DFT results

crystal & symmetry & system & theory & result \\
\hline
tetragonal Al₂GeTe & I-42d, tetragonal & - & PET-OMAD-S (machine-learned potential) & lowest optical phonon at the zone centre (negative if imaginary) 65.40 cm⁻¹; mean lattice thermal conductivity at 300 K 17.61 W/(m K); lattice thermal conductivity across the c axis at 300 K 18.22 W/(m K); lattice thermal conductivity along the c axis at 300 K 16.37 W/(m K); mean lattice thermal conductivity at 300 K with a single isotope of each element 18.33 W/(m K) \\
Fe2CoGe & P4/mmm & -1% biaxial strain in the (100) plane & PET-OMat-S (machine-learned potential) & lowest optical phonon at the zone centre (negative if imaginary) 150.3 cm⁻¹ \\
ZrSnO4 & Cmmm & at 4 GPa & optB88-vdW & lowest optical phonon at the zone centre (negative if imaginary) 95.21 cm⁻¹ \\
rhombohedral ordered CdIn₀.₅Ga₁.₅O₄ & R-3m, rhombohedral & - & PBEsol & lowest optical phonon at the zone centre (negative if imaginary) 107.9 cm⁻¹; mean electronic relative permittivity 4.794; mean lattice thermal conductivity at 300 K 11.28 W/(m K); lattice thermal conductivity across the c axis at 300 K 10.03 W/(m K); lattice thermal conductivity along the c axis at 300 K 13.79 W/(m K); mean lattice thermal conductivity at 300 K with a single isotope of each element 11.41 W/(m K) \\
cubic Hf₂LiGa & Fm-3m, cubic & - & PBEsol & lowest optical phonon at the zone centre (negative if imaginary) 137.9 cm⁻¹; electron-phonon coupling constant λ 0.247; electrons' mean free path at 300 K 7.219 nm \\
monoclinic ordered Sr₀.₅Ca₀.₅S₂ & P2/c, monoclinic & - & SevenNet-0 (machine-learned potential) & lowest optical phonon at the zone centre (negative if imaginary) 37.68 cm⁻¹ \\
orthorhombic Au₄InSn₃ & Pmm2, orthorhombic & at the lattice parameters of Au₄AgSn₃ & HSE06 & lowest optical phonon at the zone centre (negative if imaginary) 30.41 cm⁻¹ \\
FrRbK2OBr2 & I4mm & - & PBEsol & lowest optical phonon at the zone centre (negative if imaginary) 33.05 cm⁻¹ \\